HSE06 hybrid DFT gives Ti5Ir4Al (P4/mmm, No. 123) a formation energy of -0.80 eV/atom.